Calculated properties

* Ba3Os2Tc2O12 in R-3m: r2SCAN calculated least direct gap 0.88 eV
* Ca₂CdS₃ in P3̄m1: HSE06 calculated least direct gap 3.92 eV
* BPO₄ in Cc: PBE0 calculated least direct gap 9.94 eV, density 2.68 g/cm³, energy above competing phases 8 meV/atom; vs measured: BPO4 (tetragonal, I-4): density 2.807 g/cm³ (X-ray density, hydrothermally grown)
* ZnO in F4̄3m: HSE06 calculated least direct gap 2.41 eV; vs measured: band gap 3.27 eV (zinc blende)
* RbCu₂Cl₃ in Cmc2₁: HSE06 calculated least direct gap 2.84 eV, density 3.40 g/cm³
* AgAl₂Cl₇ in Cc: HSE06 calculated least direct gap 5.52 eV
* Zn₃(BO₃)₂ in C2: r2SCAN+U calculated least direct gap 3.67 eV
* CsKAu₂S₄ in P4/m: HSE06 calculated least direct gap 2.49 eV